Simulation summary

With DFT-HSE06, we obtain for substitutional Cd on the Si site (CdSi) in sinoite (disilicon dinitride oxide) (with the pure elements as reservoirs) (remark: not checked against measurements) an energy of defect formation with the Fermi level at the gap centre of 6.58 eV, an energetically most favorable charge state, Fermi level halfway between VBM and CBM of -2 e, a formation energy at the VBM for charge state +2 of 8.17 eV, a formation energy at the VBM for charge state 0 of 9.95 eV, a formation energy at the VBM for charge state -1 of 11.23 eV and a formation energy at the VBM for charge state -2 of 13.17 eV.

With rev-vdW-DF2 with HSE06 band edges, we obtain for substitutional Cr on the Sb site (CrSb) in rhombohedral antimony tritelluride (with the pure elements as reservoirs) (remark: an unsure finite-size correction; not checked against measurements) an energy of defect formation with the Fermi level at the gap centre of 0.06 eV and an energetically most favorable charge state, Fermi level halfway between VBM and CBM of 0.00 e.

With r2SCAN+rVV10 with HSE06 band edges, we obtain for substitutional Mg on the As site (MgAs) in arsenic(III) selenide [C2/m, No. 12] (on the 4i site with 6 Se neighbours at a mean 2.68 Å, with the pure elements as reservoirs) (remark: not checked against measurements) an energy of defect formation with the Fermi level at the gap centre of -2.66 eV and an energetically most favorable charge state, Fermi level halfway between VBM and CBM of -1 e.

With rev-vdW-DF2 with HSE06 band edges, we obtain for substitutional P on the O site (PO) in cubic scandium(III) oxide (with the pure elements as reservoirs) (remark: not checked against measurements) an energy of defect formation with the Fermi level at the gap centre of 7.36 eV and an energetically most favorable charge state, Fermi level halfway between VBM and CBM of 1 e.

Calculations on Er on Si's site in diamond cubic Si [Fd-3m] (with the pure elements as reservoirs) with DFT-HSE06 (remark: the guest's 4f shell is frozen; not checked against measurements) yield an energy of defect formation with the Fermi level at the gap centre of 2.58 eV, an energetically most favorable charge state, Fermi level halfway between VBM and CBM of -1 e and a formation energy at the VBM for charge state -1 of 3.16 eV.

Calculations on Ru on Ti's site in cubic SrTiO3 [Pm-3m] (in the growth that favours it most, with chemical potentials relative to the elements of 0 eV for Ru and -6.88 eV for Ti) with r2SCAN with HSE06 band edges (remark: not checked against measurements) yield an energy of defect formation with the Fermi level at the gap centre of -0.45 eV.

Calculations on an As interstitial (Asᵢ) in zinc(II) selenide (with the pure elements as reservoirs) with rev-vdW-DF2 with HSE06 band edges (remark: a lower state may be missing; not checked against measurements) yield an energy of defect formation with the Fermi level at the gap centre of 3.25 eV and an energetically most favorable charge state, Fermi level halfway between VBM and CBM of 1 e.

With DFT-HSE06, we obtain for substitutional As on the Ge site (AsGe) in Ge₄Se₃S [P1̄, No. 2] (an ordered alloy, on the 2i site with 1 S + 2 Se neighbours at a mean 2.53 Å, with the pure elements as reservoirs) (remark: not checked against measurements) an energy of defect formation with the Fermi level at the gap centre of 0.91 eV, an energetically most favorable charge state, Fermi level halfway between VBM and CBM of 1 e, a formation energy at the VBM for charge state +1 of 0.17 eV and a formation energy at the VBM for charge state -1 of 1.99 eV.